Simulation summary

* In5AlAs4P2 (P1, No. 1): HSE06 hybrid DFT mixing energy relative to In5AlAs6 and In5AlP6 in the R3 structure 4.068 meV/atom
* TiTa5Nb2 (I4/mmm), neutral Nb-on-Ta antisite (next to 8 Ta), 32-atom cell: vdW-DF2 D(E) averaged from about 0.4 eV below to about 0.4 eV above EF 1.449 states/eV per atom
* MgPbSnS3 (P3m1): HSE06 hybrid DFT calculated maximum bandgap in the neighbourhood of the Fermi energy 0.583 eV, calculated ε(lowest unoccupied) − ε(highest occupied) 0.583 eV
* GeF2 (P212121, No. 19), Bi incorporated on the Ge sublattice, on 1 of 8 sublattice sites: BEEF-vdW (remark: doubtful: it includes the strain energy of another functional's geometry) substitutional energy 1.14 eV
* IrAlO4 (I41md), neutral N interstitial, 48-atom cell, from the pure elements: r2SCAN+SOC (remark: doubtful: it includes the strain energy of another functional's geometry) E_f 5.07 eV
* pseudobrookite MgTi2O5, Pd incorporated on the Ti sublattice, on 1 of 12 sublattice sites: HSE06 hybrid DFT a-axis lattice constant 3.736 Å, length of lattice vector b 9.705 Å, lattice constant c 9.982 Å, avg. dopant–NN distance (6 neighbors) 1.982 Å, volume change per atom 0.362 %
* TaW2S6 (Cm, No. 8): r2SCAN+D3(BJ) mean interlayer spacing ⟨d⟩ 6.069 Å
* HfPd2P2 (P-3m1, No. 164), neutral Pd vacancy, relative to the pure elements, supercell of 30 atoms: LAK (remark: doubtful: it includes the strain energy of another functional's geometry) E_f 0.63 eV
* Sc5AsTe5 (C2/m, No. 12): DFT-LDA D(E) averaged from about 0.4 eV below to about 0.4 eV above EF 0.419 states/eV per atom
* WC-type NbN, Ge incorporated on the Nb sublattice, on 1 of 18 sublattice sites: rev-vdW-DF2 (remark: doubtful: it includes the strain energy of another functional's geometry) substitutional energy 4.62 eV
* ZrSSe (Pmn21): rVV10 volume 25.0 Å^3/atom
* Sc4NiCu2Ga (R-3m, No. 166): DFT (PBEsol) D(E) averaged from about 0.2 eV below to about 0.2 eV above EF 0.716 states/eV per atom, G_VRH 43.45 GPa, aggregate Young's modulus Y (VRH) 113.9 GPa, C11 162.0 GPa, C12 79.91 GPa, C13 59.34 GPa
* FrRb2TaTe4 (I-42m, No. 121), neutral Ta vacancy, relative to the pure elements, supercell of 32 atoms: HSE06 hybrid DFT (remark: doubtful: it includes the strain energy of another functional's geometry) E_f 4.65 eV
* Y3IrNi2Al3 (P31m, No. 157), neutral Al vacancy, 27-atom simulation cell: r2SCAN meta-GGA D(E) averaged from about 0.4 eV below to about 0.4 eV above EF 0.713 states/eV per atom
* Mg2Sc6N (Fm-3m), (111) surface, 10.4 Å film: r2SCAN meta-GGA D(E) averaged from about 0.2 eV below to about 0.2 eV above EF 1.325 states/eV per atom
* In7P3As4 (Imm2, No. 44), neutral In vacancy (site 4 of 4), relative to the pure elements, supercell of 28 atoms: DFT-LDA (remark: doubtful: it includes the strain energy of another functional's geometry) E_f 3.96 eV
* TiTa2Nb5 (I4/mmm), neutral Ti-on-Nb antisite (next to 8 Nb), 32-atom cell: TASK D(E) averaged from about 0.4 eV below to about 0.4 eV above EF 1.413 states/eV per atom
* SrO2 (Cmcm, No. 63), Rb incorporated on the Sr sublattice, on 1 of 12 sublattice sites: r2SCAN meta-GGA M_tot per cell 1 μ_B, largest on-site spin moment 0.228 μ_B
* Mn3Cu3Se8 (R-3m, No. 166), neutral Cu vacancy (6-fold site), relative to the pure elements, supercell of 28 atoms: DFT (PBEsol) E_f 0.98 eV
* Zr2PtGa2 (P4/mbm), (100) surface, 13.0 Å film: HSE06 hybrid DFT calculated electronic band gap 0.00 eV
* NbRh5Si (P4/mmm): BEEF-vdW D(E) averaged from about 0.4 eV below to about 0.4 eV above EF 0.747 states/eV per atom
* Rb2Pt3S4 (Fmmm, No. 69), neutral H interstitial defect, 36-atom simulation cell: r2SCAN meta-GGA largest displacement of a host atom 0.227 Å
* GdPt2Si2 (P4/nmm), (100) surface, 8.3 Å film: r2SCAN meta-GGA calculated electronic band gap 0.00 eV
* Cu3Al4 (R3m): DFT (PBEsol) min. optical phonon freq. at Γ (imag. as negative) 59.76 1/cm
* CaBi2S4 (R-3m), sheet, 2 layers: HISS calculated electronic band gap 2.32 eV
* RuIrO4 (Cmmm, No. 65), neutral Ru antisite on the Ir site, relative to the pure elements, supercell of 24 atoms: r2SCAN meta-GGA (remark: doubtful) E_f -0.84 eV
* TiNb3Si2 (Fmm2, No. 42): vdW-DF-cx (remark: doubtful: it includes the strain energy of another functional's geometry) E_f -0.64 eV atom⁻¹
* Cs2K2CdP2 (R-3m), (11-20) surface, 14.4 Å film: SOGGA ionisation energy 2.59 eV
* La3Ga3Al (P-1, No. 2), Gd incorporated on the La sublattice (next to 4 Al and 7 Ga), on 1 of 12 sublattice sites: HSE06 hybrid DFT (remark: doubtful) substitutional energy -0.06 eV
* CsGaSe2(001) slab (C2/c, No. 15), film thickness 11.3 Å: HSE06 hybrid DFT surface energy γ 0.31 J m⁻²
* ScPd14Zn (P4/mmm, No. 123), neutral Pd vacancy (site 5 of 5), relative to the pure elements, supercell of 32 atoms: DFT (PBEsol) E_f 1.49 eV
* TaZn2Ga4 (I4/mmm), neutral Ga interstitial, 28-atom cell: r2SCAN+D3(BJ)-ATM D(E) averaged from about 0.4 eV below to about 0.4 eV above EF 0.329 states/eV per atom